substitutional hafnium on an ruthenium site in a-Ru50Ti50, site average by DFT (r2SCAN) (remark: not checked against measurements; a learned potential made the glass; only 2 sites gave a value; sites were chosen for an easy hop of the host's atom) -> E_bind to an adjacent Ru vacancy (> 0 for attraction) -0.23 eV
polar orthorhombic (Pca21) Hf0.5Zr0.5O2 with Ce on 12.5% of the cation sites, (001) film with εxx = εyy = 0% in the film plane, one Hf14Zr14Ce4O64 SQS supercell, homogeneous reversal, former spacer layers carrying the polarization afterwards and former polar layers acting as spacers by r2SCAN+rVV10 (remark: not checked against measurements) -> polarization reversal barrier 41.5 meV per formula unit, energy of the switched state referenced to the as-built state, dopants staying on the same sites 5.3 meV per formula unit, Psp (half the switching charge along c) 48.1 μC/cm²
solid Hf(hmds)2(NMe2)Cl, molecular crystal, space group P21/c, 8 formula units per primitive cell, hypothetical packing copied from the Zr analogue by PBE0-D4//rev-vdW-DF2 (remark: the same calculation in rev-vdW-DF2 missed its lab check on differences between like compounds) -> static sublimation energy without vibrational contributions 111.0 kJ/mol, heat of sublimation at 298 K (approximated as static energy − 2RT) 106.0 kJ/mol, static sublimation energy (D4 dispersion term only) 131.0 kJ/mol
the transition state of the gas-phase oxygen transfer Pt(PF3)3 + N2O → PtO(PF3)3 + N2, triplet path, step 1 of 2 by ωB97X-D3(BJ) -> imag. freq. (abs. value) 680 cm-1, r(Pt–N) for the extra bond linking the two reactants 3.37 angstrom, Pt–N Mayer BO (additional inter-reactant bond) 0.13, net charge of the first reactant fragment from Hirshfeld population analysis 0.18 e, α minus β electron population on the first reactant's atoms 1.59
zinc sulfide in F-43m, S substituting for Zn at an undissociated screw dislocation, Burgers vector 1/2⟨110⟩, line along ⟨110⟩, core structure: shuffle set, in the middle of a six-membered ring, one defect per 15.2 Å of line by HSE06 on r2SCAN geometries (remark: not checked against measurements) -> charge transition level ε(+1/0) in the bulk, relative to the VBM 0.70 eV, charge transition level ε(0/-1) in the bulk, relative to the VBM 1.96 eV, charge transition level ε(-1/-2) in the bulk, relative to the VBM 2.26 eV
(0001) surface of β-Si3N4 with 6.0 F/nm² and 6.0 NH/nm², surface F atom (bonded to Si, and to Hf of the adsorbate; level with the adsorbate-free surface's top heavy atom) beside intact adsorbed HfBr4, at a coverage of 0.67/nm² by r2SCAN ΔSCF on r2SCAN+rVV10 geometries (remark: its lab check passed, but had no case like this) -> EB(F 1s) (adsorbate-free surface E_vac = 0, calibrated to one experimental line) 692.33 eV
perovskite BaZrO3 with 1 Al_Zr and 1 Ta_Zr substitutions in 8 formula units, lowest arrangement found, stress-free, space group Pm-3m, pseudocubic axes a ≤ b ≤ c, single domain at 0 K and fixed strain by DFT (PBEsol) (remark: the same calculation in r2SCAN+rVV10 missed its lab check; its symmetry isn't settled) -> Tr(ε_static)/3 64.1, a-axis static dielectric constant 64.1, static dielectric constant along b 64.1, static permittivity εc 64.1
clean β-Ga2O3(010) surface, Hf atom (in C6H18HfN3; bonded to 3 N, and to 2 O of the surface) of the adsorbed product of the step Hf(NMe2)4 → Hf(NMe2)3* + NMe2*, at a coverage of 0.73/nm² by r2SCAN+rVV10 (remark: the surface is metastable, as it has a lower form; the product may have lower forms) -> shortest Hf–N bond length 2.05 angstrom, max. Hf-N bond distance 2.27 angstrom, distance from Hf to the nearest surface O atom 1.89 angstrom, longest adsorbate–surface Hf–O bond 2.11 angstrom, height above the topmost non-hydrogen atom of the adsorbate-free surface 1.7 angstrom
methanol on the bare ZrN(100) surface, non-dissociative adsorption, θ = 0.73 nm⁻² by vdW-DF2 (remark: the same calculation in r2SCAN+rVV10 missed its lab check; the program warned about an electronic state) -> adsorption energy, defined as E(adsorbate/surface) − E(surface) − E(free adsorbate) -0.82 eV
clean Au(111) surface, band of the rock of CH3 bonded to N (the highest in wavenumber of 4 such; one mode per cell) at the reacting site after the step SiMe3(NMe2) → SiMe3* + NMe2*, slab model with a cell area of 1.2 nm² by r2SCAN+rVV10 (remark: not checked against measurements; the real surface's full reconstruction is left out; the product may have lower forms) -> absolute IR intensity A per cell (E-field perpendicular to the surface) 0.3 km/mol
polar orthorhombic (Pca21) ZrO2 with Sc on 12.5% of the cation sites and compensating vacancies on 3.12% of the O sites, (111) film at 0% biaxial strain, one quasi-random Zr28Sc4O62 cell by HSE06 on r2SCAN+rVV10 geometries (remark: not checked against measurements; the polar phase is strongly distorted) -> calculated band gap Eg (counting any defect levels) 5.19 eV
4H-SiC in P63mc, B on Si's site next to Mg on Si's site, 4H polytype, charge -1, spin 1, on the quasi-cubic site of Si and the quasi-cubic site of Si, about C1 symmetry, nucleus: Mg with 4 C at 2.08 to 2.16 Å, part of the defect, 2.16 Å from the atom with the most spin by PBEsol on HSE06 geometries (remark: the ground state is unsure) -> CQ(²⁵Mg) -9.57 MHz, spin-up minus spin-down electron count in the atom's Voronoi cell 0.093 electrons
SiO2 on the basal planes of 4H-SiC, C atom (bonded to 3 Si at 1.77 to 1.78 Å; 2.1 Å from the defect's centre; 5.7 Å into the 4H-SiC from the interface at the C face (000-1) of 4H-SiC) (the lower in binding energy of 2 such) at a Si vacancy (charge -3; spin moment 1 μB; 6.4 Å into the 4H-SiC from the interface at the C face (000-1) of 4H-SiC) in a stack by hybrid DFT (HSE06) (remark: one small model of the interface) -> C IAO charge (ground state) -1.19 e
a-SiO2 with 2.1 OSiMe3/nm² and 2.1 OH/nm², etch step (*O)3Si(OSi(CH3)3) + HF(g) + HF(g) → (*O)3SiF + HF(g) + Si(CH3)3(OH)(g) (HF replacing OSi(CH3)3, with a second HF as the proton's relay), at the Si atom initially coordinated to four O atoms at 1.59, 1.61, 1.65 and 1.65 Å, breaking the 1.59 Å bond, 1.45 nm² supercell by r2SCAN+rVV10 (remark: one patch of a glass that a learned potential made; one site of one small amorphous model) -> ZPE correction to Ea (adsorbed state → TS) -0.07 eV, ΔE_ZPE of the transition state vs. separated reactants 0.08 eV, zero-point energy correction to the co-adsorption energy of the two reactant molecules 0.16 eV
dinickel silicide in Pnma, isolated [010] wire in vacuum, 1.05 nm in diameter,, Ni20Si10 per period, 30 atoms in total by RPBE on rescaled r2SCAN geometries (remark: not checked against measurements) -> excess energy with respect to bulk at 0 K 0.496 eV/atom, effective surface energy γ_eff at 0 K (excess energy per nominal area) 1.88 J m⁻²
SiO2 on Si0.5Ge0.5(001) strained to Si, Si atom (bonded to 1 H at 1.47 Å, 2 O at 1.62 to 1.76 Å and 1 Si at 2.31 Å; bonded to the added H; 0.2 Å into the Si0.5Ge0.5 from the interface) at interstitial H (charge +1; 0.4 Å into the amorphous SiO2 from the interface) in a stack by r2SCAN ΔSCF on HSE06 geometries (remark: atoms' shifts narrowly missed their lab check; one small model of the interface; the alloy is an ordered stand-in; includes a wider rearrangement of the stack; the frozen core made Si's shifts 12% too large in test molecules) -> Si 2p CLS vs. the same atom with the defect absent 0.54 eV
AbC AcB-stacked ZrSSe on ZrS2, with ZrSSe ordered S-Zr-Se from the bottom, anion positions in capital letters, lowest plane first, strained to remove the lattice mismatch by DFT (LDA) (remark: not checked against measurements) -> perpendicular distance between facing atomic planes of neighbouring layers 2.861 angstrom, Δφ (electrostatic potential in vacuum, above minus below) 12.5 mV, rigid-layer shear mode frequency 14.5 cm-1, layer-breathing mode (LBM) frequency for rigid layers 38.8 cm-1
amorphous GeSe, reaction Ge-Ge + HCl → Ge-Cl + H-Ge of one molecule with one Ge-Ge bond, at one 2.47 Å bond picked as typical, with the attacked Ge bonded to 2 Se and 2 Ge, and the leaving Ge to 2 Se and 2 Ge at angles of 91°, 102° and 151° to the bond, at the transition state by r2SCAN+rVV10 (remark: a learned potential made the glass; the highest of 2 saddles; a higher saddle may lie on the way) -> imaginary frequency ν‡ with the rest of the glass network frozen 151 cm-1, distance d between the Ge at the site of attack and the leaving Ge 3.15 angstrom, separation between the Ge under attack and the incoming molecule's Cl 4.51 angstrom, interatomic distance between the reacting molecule's Cl and the migrating H 2.26 angstrom, distance between the leaving-group germanium and the transferring hydrogen 1.58 angstrom
c-boron phosphide, Nb_B center by DD-RSH-CAM (remark: a charge may not be stable) -> zero-phonon line for electron capture in charge state +1 1.33 eV
GeS2 with an amorphous structure, one triplet O2 molecule, site of lowest insertion energy in one supercell, nearest atom of the unperturbed glass 3.74 Å from its center, tightest contact O–S 3.37 Å by PBE0-D3(BJ) on r2SCAN+rVV10 geometries (remark: not checked against measurements; a learned potential made the glass; the search can miss sites where the gas takes an electron or reacts) -> solution energy (relative to the free gas, negative if bound) -0.21 eV
molybdenum disilicide in I4/mmm, lanthanum diffusion by exchange with a vacancy, on the Si sublattice, in a pair with one Si vacancy by DFT (r2SCAN) (remark: not checked against measurements; may not be converged with the cell's size) -> binding energy of the solute–vacancy pair (positive values mean binding) 2.45 eV
clean Cu2O(111) slab, C atom (bonded to 3 H and Si; one of 3 alike) of intact adsorbed SiMe3Cl, at a coverage of 0.81/nm² by HSE06 ΔSCF on r2SCAN+rVV10 geometries (remark: not checked against measurements; another termination may be more stable; the surface is metastable, as it has a lower form; includes a rearrangement of the slab; at best metastable, as a reacted form is lower) -> C 1s core-electron binding energy shift (ΔCEBE) from the C site with 3 H and one Si as bonded neighbours in an isolated SiMe3Cl molecule -0.29 eV
Ga-site Al near the a-Al2O3/a-InGaZnO4 interface, at a depth of 0.3 Å in amorphous InGaZnO4 from interface 2, 5-fold coordinated by O by HISS (remark: one site in one model; a metastable level in HSE06; involves a charge at which the stack's own anions bond to each other; not converged with the cell's size; the same calculation in HSE06 missed its lab check) -> defect level (+2/+1) above EV of a-InGaZnO4 2.35 eV
Si2N2O with an amorphous structure, reaction Si-N + HCl → Si-Cl + H-N of one molecule with one Si-N bond, one reaction site chosen for its low-lying saddle point, scissile bond 1.72 Å, target Si with a first shell of 1 O and 3 N, leaving N shared by 3 Si at 87° and 122° to the scissile bond by PBE0-D3(BJ) on r2SCAN+rVV10 geometries (remark: barely checked against measurements; a learned potential made the glass; probably about 0.2 eV too low, to judge by coupled cluster on molecules; the highest of 2 saddles; the attacked bond doesn't fully break) -> transition-state energy relative to the gas-phase molecule and pristine glass 0.34 eV, ΔE‡ relative to the molecule's lowest minimum beside the bond 0.15 eV
platinum dialuminide in Fm-3m, tin diffusion by exchange with a vacancy, on the Al sublattice, in a pair with one Al vacancy by RPBE on r2SCAN geometries (remark: not checked against measurements; activation energies built on it missed their lab check) -> migration barrier in all three dimensions 0.95 eV, highest transition-state energy among the impurity hops, referenced to the ground-state impurity–vacancy complex 0.95 eV
HfH(NH)* fragmentation step giving HfH* + NH* on a HfN(100) slab with an Hf/N mixed termination by r2SCAN+rVV10//rev-vdW-DF2 (remark: this method puts whole depositions too far uphill) -> ΔE_rxn (species adsorbed separately) 2.17 eV
amorphous In-Ga-Zn oxide (In:Ga:Zn = 1:3:2), O atom (of a hydroxyl; neighbours Ga at 1.88 Å (which has 5 O), Zn at 1.96 Å (4 O); H at 1.002 Å; 1.0 Å from the defect) at interstitial H (charge +1; as a hydroxyl; nearest metals Zn at 2.3 Å, Ga at 2.3 Å, Zn at 2.8 Å, Ga at 2.9 Å and Ga at 3.0 Å) by LAK ΔSCF on r2SCAN geometries (remark: a learned potential made the glass; includes a lasting rearrangement of the glass; without the cell's charged background, about 0.2 eV higher per unit of positive charge) -> EB(O 1s) − ⟨EB(O 1s, defect-free film)⟩ 1.22 eV
reaction HI* → H* + I* on Ru(0001) precovered with 1.9 (MeCp) per nm², periodic surface cell of 1.59 square nanometres by harmonic transition-state theory on optB88-vdW//rev-vdW-DF2 (remark: the same calculation in rev-vdW-DF2 missed its lab check on clean surfaces' barriers) -> log10 of the forward rate constant in s⁻¹ at 200 °C 10.6, log10 of the forward rate constant in s⁻¹ at 300 °C 11.0, log10 of the forward rate constant in s⁻¹ at 400 °C 11.2, log10(k_rev/s⁻¹) at 300 °C, per site at unit coverages -8.7
amorphous In-Ga-Zn-O (In:Ga:Zn = 4:1:1), O atom (bonded to 4 In; 3.19 Å from the defect) at interstitial H (charge +1; as a hydroxyl; nearest metals In at 2.5 Å, Zn at 2.5 Å, In at 2.6 Å, In at 2.8 Å and In at 3.0 Å) by DFT (r2SCAN) (remark: such values missed their lab check; a learned potential made the glass; the sign means little, as η is near 1) -> nuclear quadrupole coupling constant C_Q of ¹⁷O -1.77 MHz, asymmetry parameter η of the electric field gradient tensor 0.91
amorphous In-Ga-Zn oxide (In:Ga:Zn = 1:2:1), Zn atom (with a share of the trapped electrons; neighbours O at 1.94, 1.97 and 2.00 Å; nearest metal Ga at 2.51 Å; 1.54 Å from the defect) at an O vacancy (charge 0; the missing O was bonded to 2 In and 1 Ga; nearest metals Zn at 1.5 Å, Ga at 1.8 Å, In at 2.2 Å, In at 2.4 Å and In at 3.7 Å) by DFT (r2SCAN) (remark: such values missed their lab check; a learned potential made the glass) -> ⁶⁷Zn C_Q 12.1 MHz, asymmetry parameter η of the electric field gradient tensor 0.66
NH-decorated O vacancy near the interface of orthorhombic HfO2(100) on an amorphous SiO2 layer, d = 0.7 Å from interface 1, in the o-HfO2 region by hybrid DFT (HSE06) (remark: one site in one model; a lower state of another sort isn't counted; the passivant doesn't stay bonded at the defect; its depth differs with its charge; not checked against measurements) -> NH binding energy (positive = bound) vs. the free radical, charge state +2 before and after 2.06 eV
gas-phase adduct of TaBr4F with HF preceding protonolysis to TaBr3F2 and HBr, S = 0 by ωB97X-D3(BJ) -> Ta–Br separation for the bond that undergoes scission in the reaction 2.52 angstrom, Mayer bond order of the Ta–Br bond broken in the reaction 0.96, H–F separation for the bond that undergoes scission in the reaction 0.95 angstrom, Mayer bond order of the H–F bond broken in the reaction 0.88, d(Ta–F) for the bond formed by the reaction 2.43 angstrom, MBO of the Ta–F bond that forms in the reaction 0.23